Simulation summary

Formula	Space group	System	Method	Energy of formation [eV]
Ba2InI	Cmcm	neutral I vacancy, I-rich	r²SCAN+rVV10	3.55
Ti5TaN6	C2/m	neutral vacant N site (Vac_N), N-rich	r2SCAN	2.82
Ag8Al3	C2/m	neutral vacant Al site (Vac_Al), Al-rich	r2SCAN	0.81
Ag6SnO4(SO4)	I4_1/amd	neutral vacant Ag site (Vac_Ag), Ag-rich	r2SCAN	0.80
Rb2TeSe4	C2/m	neutral vacant Se site (Vac_Se), Se-rich	r²SCAN+rVV10	0.77
La3Ir2B2N3	I4/mmm	neutral vacant N site (Vac_N), N-rich	r2SCAN	2.87
chalcopyrite silver indium telluride	-	neutral vacant Ag site (Vac_Ag), Ag-rich	r²SCAN+rVV10	0.43
Fe4Si	I4/m	neutral vacant Fe site (Vac_Fe), Fe-rich	r2SCAN	1.01
Cs2Ag2SnTe4	C222	neutral vacant Ag site (Vac_Ag), Ag-rich	r²SCAN+rVV10	0.46
ZnBeO2	I-42d	neutral vacant Zn site (Vac_Zn), Zn-rich	r2SCAN	6.04
YCu2Te3	C2/m	neutral vacant Cu site (Vac_Cu), Cu-rich	r²SCAN+rVV10	0.39
AuInSe2	I-42m	neutral In vacancy, In-rich	r2SCAN	4.00
SrHfO3	Pnma	neutral Hf vacancy, Hf-rich	r2SCAN	16.72
FeCo4Ni7	P4/mmm	neutral vacant Ni site (Vac_Ni), Ni-rich	r2SCAN	1.55
InGaTeSe	P-6m2	neutral vacant Se site (Vac_Se), Se-rich	r2SCAN	2.71
double perovskite La2CoIrO6	-	neutral vacant O site (Vac_O), O-rich	r2SCAN	3.81
Tl4GeS4	Cc	neutral S vacancy, S-rich	r2SCAN	1.66
Sc3AlO6	R-3	neutral vacant O site (Vac_O), O-rich	r2SCAN	7.01
lithium metagermanate	Cmc2_1	neutral vacant O site (Vac_O), O-rich	HSE06	3.71
Ga4SnSb2Te	I-42m	neutral vacant Ga site (Vac_Ga), Ga-rich	r²SCAN+rVV10	1.73
Li3MnO3	P4_2/mnm	neutral vacant Li site (Vac_Li), Li-rich	r2SCAN	3.88
Ba2Cu2O3	C2/m	neutral vacant O site (Vac_O), O-rich	r2SCAN	4.48
Zr4N3	C2/m	neutral vacant N site (Vac_N), N-rich	r2SCAN	3.97
SrCoRuO5	C2/c	neutral O vacancy, O-rich	r2SCAN	2.72